Simulation summary

ordered Hf0.5Zr0.5O2 [Pc], chromium replacing hafnium, polar orthorhombic phase, Hf and Zr in alternate (001) planes, charge -1, spin 3/2, about C1 symmetry, nucleus: O with 1 Cr at 2.05 Å, 1 Zr at 2.12 Å and 1 Hf at 2.13 Å, 2.05 Å from the atom with the most spin by HSE06 → isotropic ¹⁷O hyperfine constant A_iso 3.22 MHz, ¹⁷O dipolar hyperfine coupling T (A∥ = a_iso + 2T) 1.33 MHz, Voronoi atomic spin population ρ 0.015 electrons, s-orbital spin population in the atom's PAW sphere -0.001 electrons, net p-electron spin within the atom's projector augmented-wave sphere -0.005 electrons
theta-Al2O3, magnesium replacing aluminum paired with an aluminum-site vacancy, charge -1, spin 3/2, on the Al site with 4 O at a mean 1.77 Å and the Al site with 6 O at a mean 1.93 Å, about Cs symmetry, nucleus: O with 3 Al at 1.89 to 1.91 Å and 1 O at 2.17 Å, 5.57 Å from the atom with the most spin by HSE06 (remark: the ground state is unsure) → isotropic ¹⁷O hyperfine constant A_iso -10.7 MHz, ¹⁷O dipolar hyperfine coupling T (A∥ = a_iso + 2T) -29.6 MHz, ¹⁷O CQ -8.34 MHz, electric field gradient asymmetry parameter 0.26, Voronoi atomic spin population ρ 0.540 electrons, s-orbital spin population in the atom's PAW sphere 0.008 electrons
monoclinic HfO2 [P21/c], Ba on Hf's site next to interstitial F, charge 0, spin 1/2, about C1 symmetry, nucleus: O with 2 Hf at 2.08 to 2.23 Å, 1 O at 2.33 Å and 1 Ba at 2.43 Å, with the most spin by HSE06 (remark: a lower, rearranged state exists) → isotropic ¹⁷O hyperfine constant A_iso -52.1 MHz, ¹⁷O dipolar hyperfine coupling T (A∥ = a_iso + 2T) -113 MHz, ¹⁷O CQ -12.6 MHz, electric field gradient asymmetry parameter 0.14, Voronoi atomic spin population ρ 0.728 electrons, s-orbital spin population in the atom's PAW sphere 0.012 electrons
periclase (MgO), gallium replacing magnesium paired with lithium replacing magnesium, charge +1, spin 1/2, about Cs symmetry, nucleus: O with 6 Mg at 2.07 to 2.13 Å, 2.94 Å from the atom with the most spin, mean of 2 alike by DD-PBE0 on HSE06 geometries (remark: HSE06, which gave the structure, may spread the hole too far) → isotropic ¹⁷O hyperfine constant A_iso -1.76 MHz, ¹⁷O dipolar hyperfine coupling T (A∥ = a_iso + 2T) -4.21 MHz, ¹⁷O CQ -0.63 MHz, Voronoi atomic spin population ρ 0.022 electrons
hexagonal La2O3, nickel replacing lanthanum, charge -2, spin 1/2, about C1 symmetry, nucleus: O with 1 Ni at 1.94 Å and 3 La at 2.37 to 2.43 Å, 1.94 Å from the atom with the most spin, mean of 2 alike by DD-PBE0 on HSE06 geometries → isotropic ¹⁷O hyperfine constant A_iso -3.78 MHz, ¹⁷O dipolar hyperfine coupling T (A∥ = a_iso + 2T) -2.74 MHz, ¹⁷O CQ -2.59 MHz, Voronoi atomic spin population ρ 0.005 electrons
alpha-quartz GeO2 [P3121], hafnium replacing germanium paired with phosphorus replacing germanium, charge 0, spin 1/2, about C1 symmetry, nucleus: O with 2 Ge at 1.73 to 1.77 Å, 1.77 Å from the atom with the most spin by r2SCAN on HSE06 geometries (remark: this charge is never the stable one; in a test radical the isotropic part was over 25% off the all-electron value) → isotropic ¹⁷O hyperfine constant A_iso -107 MHz, ¹⁷O dipolar hyperfine coupling T (A∥ = a_iso + 2T) -12.6 MHz
rutile TiO2, manganese replacing titanium, charge -2, spin 5/2, about D2h symmetry, nucleus: O with 2 Ti at 1.86 to 1.87 Å and 1 Mn at 2.07 Å, 2.07 Å from the atom with the most spin, mean of 2 alike by DD-PBE0 on HSE06 geometries → isotropic ¹⁷O hyperfine constant A_iso -7.09 MHz, ¹⁷O dipolar hyperfine coupling T (A∥ = a_iso + 2T) -0.23 MHz, ¹⁷O CQ -1.65 MHz, Voronoi atomic spin population ρ 0.023 electrons
monoclinic ZrO2 [P21/c], silicon replacing zirconium paired with yttrium replacing zirconium, charge 0, spin 1/2, about C1 symmetry, nucleus: O with 3 Zr at 2.12 to 2.27 Å and 1 O at 2.18 Å, with the most spin by HSE06 (remark: a lower, rearranged state exists) → isotropic ¹⁷O hyperfine constant A_iso -38.5 MHz, ¹⁷O dipolar hyperfine coupling T (A∥ = a_iso + 2T) -98.4 MHz, ¹⁷O CQ -10.1 MHz, electric field gradient asymmetry parameter 0.11, Voronoi atomic spin population ρ 0.624 electrons, s-orbital spin population in the atom's PAW sphere 0.009 electrons